Simulation summary

Q: What does r2SCAN give for tetragonal AlNi6As (P4/mmm)?
A: The rigidity modulus is 91.1 GPa, the modulus of elasticity in tension is 238 GPa, the lateral contraction ratio ν is 0.31, the mass per unit volume is 8.55 g/cc, the B is 205 GPa and the A^U is 0.57.

Q: What does r2SCAN+rVV10 give for monoclinic ThGaCsS4 (P21/m)?
A: The electron density-of-states effective mass is 2.3 m_e, the NC (300 K) is 8.9e+19 cm^-3, the spacing of the two lowest CBs is 0.43 eV, the mh is 0.80 m_e, the hole density-of-states effective mass is 2.1 m_e and the effective density of states for holes at T = 300 K is 7.4e+19 cm^-3.

Q: What does r2SCAN give for Sr2CoGa6 (C2/m)?
A: The B0 is 46 GPa.

Task: estimate the r2SCAN result for CeRh (Cmcm).
Answer: avg. Bader charge (Ce) 1.26 e and avg. Bader charge (Rh) -1.26 e

Task: estimate the r2SCAN result for hexagonal Sn2Ti6Si (P-62m).
Answer: DOS at EF 0.50 per eV per atom

Task: estimate the r2SCAN+U result for orthorhombic Cr2BiSbO8 (Cmmm).
Answer: Pugh's ratio B/G 1.96, longitudinal sound velocity vL 7.08 km s⁻¹, shear wave velocity 3.90 km s⁻¹, Debye velocity 4.35 km s⁻¹, Debye temperature (ΘD) 577 K and κph,min 1.6 W/m-K

Task: estimate the r2SCAN result for hexagonal Zn4IrMg (P6/mmm).
Answer: wavelength of the reflectance dip 420 nm and dip reflectivity R_dip 48 %

Task: estimate the r2SCAN result for rhombohedral CuPt3Sc4 (R-3m).
Answer: ħω_p (intraband, unscreened) 4.70 eV, ħω of the lowest plasmon 12.49 eV, −ε′/ε″ (633 nm) 0.88, solar absorptance at zero transmittance 37 %, visible light transmittance of a 10 nm film 55 % and spectral width of the hyperbolic regime 0.00 eV

Task: estimate the r2SCAN+rVV10 result for triclinic PuC10O2N2H10Cl4 (P-1).
Answer: Bader volume averaged over N sites 13.9 Å3, Bader volume averaged over H sites 4.7 Å3, Bader volume averaged over Pu sites 15.7 Å3, Bader volume averaged over C sites 10.4 Å3, Bader volume averaged over O sites 16.8 Å3 and Bader volume averaged over Cl sites 33.0 Å3

Task: estimate the r2SCAN+rVV10 result for tetragonal TaTe4 (P4/mcc).
Answer: ε″ (interband, 0.5 eV) 22, ε″ (interband, 0.75 eV) 7.8, ε″ (interband, 1 eV) 5.7, ε″ (interband, 1.25 eV) 16, ε″ (interband, 1.5 eV) 14 and ε″ (interband, 2 eV) 17

Q: What does r2SCAN+U give for Li3Ni4SbO8 (C2/m)?
A: The Ni-site μ_spin magnitude (incl. SOC) is 1.67 Bohr magnetons and the net μ_spin (SOC) is 4.00 μB per formula unit.

Task: estimate the r2SCAN result for hexagonal Cu2Yb (P63/mmc).
Answer: ρ × λ (worst axis) 27.6 ×10⁻¹⁶ Ω m²

Q: What does HSE06 give for rhombohedral IrMgYb2O6 (R-3)?
A: The maximum magnitude of the atomic-sphere moment μ(Yb) is 0.97 Bohr magnetons and the maximum magnitude of the atomic-sphere moment μ(Ir) is 0.54 Bohr magnetons.

Q: What does r2SCAN+rVV10 shifted to the HSE06 gap give for orthorhombic NH3SO3 (Pbca)?
A: The direct absorption onset at α = 1 μm⁻¹ is 8.84 eV, the calculated offset of the absorption onset above the band gap is 1.10 eV, the direct absorption onset at α = 10 μm⁻¹ is 9.22 eV, the α at 589 nm (direct transitions only) is 0.00 per μm and the ideal PCE at 0.5 μm absorber thickness (direct transitions only) is 0.0 %.

Q: What does r2SCAN give for orthorhombic MgSc3 (Immm)?
A: The spectral width of the hyperbolic regime is 0.00 eV and the average interband ε₂ between 800 and 2500 nm is 30.

Q: What does r2SCAN+rVV10 give for trigonal RuCaKCl6 (P-31c)?
A: The electron effective mass m* is 34.00 m_e.